DFT results

* monoclinic Bi₆La₃SbAs₂ (C2/m), (010)-plane biaxial strain: +1%, cell clamped out of plane: HSE06 theoretical band gap 0.00 eV
* hexagonal Ta₆BSi₂ (P-62m): BLYP theoretical band gap 0.00 eV
* tetragonal GaIn₂P₃ (I-4m2), external pressure of 2 GPa: evGW@r2SCAN theoretical band gap 1.95 eV
* cubic BiIn₄P₃ (P-43m): HSE06 theoretical band gap 0.20 eV
* V4Cr (I4/m): PBEsol theoretical band gap 0.00 eV
* C15 Al₂Ca: HSE06 theoretical band gap 0.00 eV
* Cd4SSeTe2 (P-42m), +2.25% shear strain between [001] and [100]: HSE06 theoretical band gap 1.31 eV
* monoclinic BiRbO₂ (C2/c): HSE06 theoretical band gap 3.07 eV
* trigonal Al₆As₅Sb (P3m1), +1.5% isotropic strain within the (0001) plane: HSE06 theoretical band gap 1.33 eV
* tetragonal AlInMgTe₄ (I-4), ε_[100] = +1%, uniaxial: PBEsol theoretical band gap 1.30 eV
* trigonal Sn₃Hf₂S₁₀ (P-3m1), shear strain of +5.4% between the [11-20] and [0001] directions: HSE06+D3(BJ) theoretical band gap 1.89 eV
* Bi3GaSe6 (R3m), on the lattice of Bi3InSe6: DD-r2SCANH+SOC (remark: doubtful: the k-points may have missed a band edge, or a crossing of bands) theoretical band gap 0.43 eV
* orthorhombic Pt₃K₂Se₄ (Fmmm): HSE06 theoretical band gap 1.82 eV
* CoInSn4 (P4/mmm), on the lattice of CoAuSn4: rMS-RPBEl theoretical band gap 0.00 eV
* monoclinic GaSCl (P2₁/m), at the lattice parameters of AlSCl: DD-RSH-CAM theoretical band gap 5.43 eV
* Tl2ICl (Amm2), +1% biaxial strain in the (001) plane, other dimensions held: HSE06 theoretical band gap 2.32 eV